First-principles data

Q: What does PBEsol on HSE06 geometries give for substitutional lithium on the aluminum site in AlN (charge 0, spin 1, about Cs symmetry, nucleus: N with 4 Al at 1.89 Å, 2.9 Å from the atom with the most spin, mean of 5 alike)?
A: The ¹⁴N isotropic hyperfine coupling constant is 0.98 MHz, the ¹⁴N dipolar HFCC A_dip (A∥ = A_iso + 2A_dip) is 1.42 MHz, the e²Qq/h (¹⁴N) is 0.25 MHz and the Voronoi spin population of the atom is 0.053 electrons.